{"compound": "amorphous multicomponent oxide with In, Ga and Zn cations in a mole ratio of 2:1:3", "system": "O atom (bonded to 1 In and 2 Zn; 3.11 Å from the defect) at interstitial H (charge -1; as H on metal; nearest metals Zn at 1.7 Å, Zn at 1.8 Å, Zn at 1.9 Å, Ga at 3.5 Å and In at 3.5 Å)", "method": "r2SCAN", "remark": "not checked against measurements; a learned potential made the glass; usually not the lowest form at this charge; includes a lasting rearrangement of the glass; without the cell's charged background, about 0.2 eV higher per unit of positive charge; with the core hole its sign may differ", "initial-state O 1s binding-energy shift (relative to its element's mean in the defect-free film) [eV]": -0.46, "initial-state O 1s binding-energy shift (relative to the same atom without the defect) [eV]": -0.18}
{"compound": "cyclo-CH2CH2CH2CH2CHCH adsorbed on the Si/Ti-terminated Ti5Si3(0001) surface", "method": "r2SCAN+rVV10//rev-vdW-DF2", "remark": "the same calculation in rev-vdW-DF2 missed its lab check; run without spin, with rev-vdW-DF2's change with spin added; the program warned about an electronic state", "adsorption energy (negative if bound) [eV]": -1.98, "formation energy (against CH4(g) and H2(g)) [eV]": 3.93}
{"compound": "H3O⁺-mediated In–N bond hydrolysis in In(NH2)2(NH3)–NHIn(NH2)2(NH3) (InN cluster model) in aqueous solution", "system": "with 3 extra water molecules treated explicitly, 1 mol L⁻¹ etchant, via hydrolysis", "method": "LC-ωPBE-D3(BJ)/SMD//B3LYP-D4", "remark": "this method missed its lab check; the change with temperature is unreliable; the metal has fewer neighbors than in many solids, so may react far more easily than its film; the metal may hold too few waters; ωB97M-V's barriers on metals are below measured ones; forms with a further bridge, which can be much lower, were left out", "log10 of the Eyring rate per bond in s⁻¹ (80 °C, 1 mol/L of etchant)": 1.0, "log10 of the Eyring rate per bond in s⁻¹ (160 °C, 1 mol/L of etchant)": 3.1}
{"compound": "SiC", "space_group": "F-43m", "system": "stretched equally in all directions within (110), thickness unconstrained", "method": "PBEsol", "remark": "not checked against measurements", "ideal biaxial strength (first peak of the true stress) [GPa]": 45.4, "engineering biaxial strain at the peak stress [%]": 18}
{"compound": "Al4Sb3As", "space_group": "P-43m", "system": "Na replacing Al (Na_Al), chemically ordered alloy, growth conditions giving the lowest formation energy, Δμ(Na) = -0.88 eV, Δμ(Al) = -0.48 eV with respect to elemental Na and Al", "method": "r2SCAN+rVV10 with HSE06 band edges", "remark": "not converged with the cell's size; not checked against measurements", "formation energy with Fermi level at valence band top (charge 0) [eV]": 2.48}
{"compound": "reaction SiHCl3* → SiCl3* + H* on Si-terminated CoSi2(111) precovered with 2.7 Me-amd per nm²", "system": "1.49 nm² cell, Me-amd: N,N'-dimethylacetamidinate", "method": "harmonic transition-state theory on RPBE//rev-vdW-DF2", "remark": "the layer has a lower arrangement that the search missed; the barrier may be too low, as DFT didn't follow the whole path; may be too fast, as any rise to the separated fragments isn't counted; the reactant is unbound in this method, so this means little", "log10 of the forward rate constant in s⁻¹ (200 °C)": 3.4, "log10 of the forward rate constant in s⁻¹ (300 °C)": 5.1, "log10 of the forward rate constant in s⁻¹ (400 °C)": 6.3}
{"compound": "CdSe", "space_group": "P63mc", "system": "wurtzite, uniaxial tension along [0001], all other stress components relaxed", "method": "r2SCAN", "transverse strain (perpendicular to the load and to [2-1-10], at 15% tensile strain) [%]": -3.4, "transverse strain (perpendicular to the load and to [2-1-10], at 16.5% tensile strain) [%]": -3.3, "transverse strain (perpendicular to the load and to [2-1-10], at 17.5% tensile strain) [%]": -3.3, "transverse strain (perpendicular to the load and to [2-1-10], at 18.1% tensile strain) [%]": -3.1, "transverse strain (perpendicular to the load and to [2-1-10], at 18.8% tensile strain) [%]": -3.0, "transverse strain (perpendicular to the load and to [2-1-10], at 20% tensile strain) [%]": -2.6}
{"compound": "180°-twisted CdI2 bilayer with AbC AcB stacking", "system": "stacking order: bottom → top, anions: uppercase", "method": "HSE06 on r2SCAN+rVV10 geometries", "remark": "not checked against measurements", "theoretical band gap [eV]": 3.29}
{"compound": "clean Ge(001)-2×1", "system": "band of the bend of GeH bonded to three Ge (one mode per cell) at the reacting site after the step SiH2Cl2(g) → SiHCl2* + H* (at the two atoms of one dimer (bare Ge and bare Ge)), 2.6 nm² cell", "method": "PBEsol", "remark": "not checked against measurements; the product may have lower forms", "infrared intensity (per cell, field normal to the surface) [km/mol]": 0.2}
{"compound": "amorphous multicomponent oxide with In, Ga and Zn cations in a mole ratio of 3:2:1", "system": "Ga atom (bonded to 4 O; to 6 O without the defect; 2.49 Å from the defect) at an O vacancy (charge +2; the missing O was bonded to 1 In, 2 Ga and 1 Zn; nearest metals Zn at 2.4 Å, Ga at 2.5 Å, In at 2.8 Å, Ga at 2.9 Å and Ga at 3.5 Å)", "method": "HSE06 on r2SCAN geometries", "remark": "such values missed their lab check; a learned potential made the glass", "quadrupole coupling C_Q of ⁷¹Ga [MHz]": -14.1}
{"compound": "SnO2", "space_group": "P42/mnm", "system": "cleavage along the (100) plane, rutile structure", "method": "r2SCAN", "remark": "this method missed its lab check; leaves out plastic flow and lattice trapping", "Griffith mode-I fracture toughness (lowest over the crack front's directions) [MPa m^0.5]": 0.82, "Griffith mode-I fracture toughness (highest over the crack front's directions) [MPa m^0.5]": 0.84}
{"compound": "amorphous gallium-zinc oxide (5:1 Ga:Zn)", "system": "Ga atom (neighbours O at 1.84, 1.84, 1.87 and 1.87 Å; nearest metal Ga at 2.92 Å; 2.0 Å from the defect) at an O vacancy (charge +2; the missing O was bonded to 3 Ga; nearest metals Ga at 1.8 Å, Ga at 2.0 Å, Ga at 2.4 Å, Ga at 3.2 Å and Ga at 3.2 Å)", "method": "r2SCAN ΔSCF", "remark": "not checked against measurements; a learned potential made the glass; without the cell's charged background, about 0.2 eV higher per unit of positive charge", "core-level Ga 2p binding-energy shift (relative to its element's mean in the defect-free film) [eV]": 0.43}
{"compound": "reaction RhCp(CO)2* → Rh(cyclo[CCHCHCHCH])(CO)2* + H* on Rh(100)", "method": "RPBE//rev-vdW-DF2", "remark": "an adsorbate's ring lies on the surface, and has nearly left its metal", "activation barrier from the adsorbed reactant [eV]": 0.37}
{"compound": "2H-AlN", "system": "Ca replacing Al next to Ge replacing Al (Ca_Al–Ge_Al), charge +1, spin 1/2, about C1 symmetry, nucleus: N with 4 Al at 1.86 to 1.91 Å, 2.78 Å from the atom with the most spin", "method": "r2SCAN on HSE06 geometries", "quadrupole coupling eQVzz/h of ¹⁴N [MHz]": -0.11, "net spin on the atom (in its Voronoi cell) [electrons]": 0.060}
{"compound": "gaseous ScCp2(SH)⁺", "system": "doublet, cation of: bis(cyclopentadienyl)(sulfanyl)scandium", "method": "ωB97X-D3(BJ)", "shortest Sc-C distance (center to ligand) [Å]": 2.400, "longest Sc-C distance (center to ligand) [Å]": 2.453, "Sc-S distance [Å]": 2.512, "Cp-Sc-Cp angle [degrees]": 141, "smallest Cp-Sc-S angle [degrees]": 99, "largest Cp-Sc-S angle [degrees]": 120}
{"compound": "P diffusion along the Ir(111)/O-terminated α-quartz SiO2(0001) coincidence interface", "system": "coincidence-site match of 13:4 surface cells, θ = 13.9°, SiO2 strain -0.4%, -0.4%", "method": "PBEsol", "remark": "the same calculation in r2SCAN missed its lab check; an idealized interface; metastable, as the host can rebuild around the defect", "activation energy including any defect formation (along [-101]) [eV]": 1.50, "activation energy including any defect formation (along [1-21]) [eV]": 1.50, "activation energy in the easiest direction minus the bulk's [eV]": -1.09, "activation energy in the easiest direction minus the bulk's, plus the segregation energy [eV]": -4.55}